{"compound": "cubic ZrVZn₄", "space_group": "F4̄3m", "system": "double counting: fixed, kelvin: 600", "method": "r2SCAN+DMFT at 600 K with a fixed double counting, paramagnetic", "maximum single-axis long-lived local moment of the paramagnetic phase from DMFT [μB]": 1.94, "max. local √⟨m_z²⟩ (DMFT) [μB]": 2.61}